First-principles data

1. B14CaMg [#74], T = 600 K: r²SCAN phonon frequency below which 50% of the heat is carried 149 cm^-1, phonon frequency below which 90% of the heat is carried 453 cm^-1
2. CuAl3As2Se2 [P-4m2], at 300 K: r²SCAN lattice thermal conductivity κL 10 W/(m K), kL (no isotope scattering) 10 W/(m K), κph with boundary scattering for 100 nm grains 5.0 W/(m K), lattice component of thermal diffusivity 6.0 mm²/s, constant-volume heat capacity 1.68 MJ/(m³ K), Cv-weighted anharmonic phonon linewidth as % of frequency 1.1
3. Li4Ga3Si3O12Br [P-43n], at 300 K: r²SCAN phonon frequency below which 50% of the heat is carried 40 cm^-1, phonon frequency below which 90% of the heat is carried 104 cm^-1
4. Ba4MnO12Sb3 [#229]: r2SCAN+U volume 14.3 Å³ per atom
5. ordered Mg0.5Cd0.5SnAs2 [#82], holes in the valence band: HSE06 + spin-orbit coupling S at carrier concentration 1e+18 cm⁻³ and T = 600 K 567 μV K⁻¹, S at carrier concentration 1e+19 cm⁻³ and T = 600 K 372 μV K⁻¹, S at carrier concentration 1e+20 cm⁻³ and T = 600 K 196 μV K⁻¹, S at carrier concentration 1e+21 cm⁻³ and T = 600 K 81 μV K⁻¹
6. BeP4Si2Zn [#82]: r²SCAN elastic stiffness constant C11 160 GPa, elastic stiffness constant C12 61.5 GPa, elastic stiffness constant C13 65.7 GPa, elastic stiffness constant C33 164 GPa, elastic stiffness constant C44 84.3 GPa, elastic stiffness constant C66 82.2 GPa
7. LaAlTe2 [Pm], electrons: r2SCAN + spin-orbit coupling (remark: The undoped crystal's own electrons and holes change the coefficient by 10 μV/K or more up to 10¹⁸ per cm³ at 600 K and up to 10¹⁹ at 900 K, and the second set's often at heavier doping and lower temperature too. Those values, of which some even have their sign reversed, hang on the gap, and on giving electrons and holes the same relaxation time. r2SCAN usually makes a gap too narrow. HSE06 gives these bands a gap of 0.56 eV) S at carrier concentration 1e+18 cm⁻³ and T = 900 K 28 μV K⁻¹, S at carrier concentration 1e+19 cm⁻³ and T = 900 K -327 μV K⁻¹, S at carrier concentration 1e+20 cm⁻³ and T = 900 K -273 μV K⁻¹, S at carrier concentration 1e+21 cm⁻³ and T = 900 K -126 μV K⁻¹
8. Ba2N3P [#2]: r²SCAN cV(298 K) 0.322 J g⁻¹ K⁻¹
9. ordered AgInTe1.5S0.5 [#5]: r²SCAN one-dimensional root-mean-square displacement of sulfur at 0 K 5.5 pm, one-dimensional root-mean-square displacement of sulfur at room temperature 13.4 pm, one-dimensional root-mean-square displacement of silver at 0 K 5.6 pm, one-dimensional root-mean-square displacement of silver at room temperature 18.8 pm, one-dimensional root-mean-square displacement of indium at 0 K 4.4 pm, one-dimensional root-mean-square displacement of indium at room temperature 13.4 pm
10. Mn3O8Te [#1]: r2SCAN+U and HSE06 (remark: signs depend on the cell's orientation) piezoelectric strain coefficient d11 0.5 pC/N, piezoelectric strain coefficient d12 0.2 pC/N, piezoelectric strain coefficient d13 0.0 pC/N, piezoelectric strain coefficient d14 0.0 pC/N, piezoelectric strain coefficient d15 1.4 pC/N, piezoelectric strain coefficient d16 1.0 pC/N
11. SrIn2P2 [R-3m]: HSE06 + spin-orbit coupling ni at 600 K 6.6e+14 per cm³, ni at 900 K 3.6e+16 per cm³
12. Ag2MgSiSe4 [I-42m]: r2SCAN and r2SCAN+rVV10 maximum Pockels coefficient r_max 1.94 pm/V, maximum electro-optic figure of merit n³r 30.8 pm/V, largest electro-optic n³r normalised to the permittivity along the field 3.60 pm/V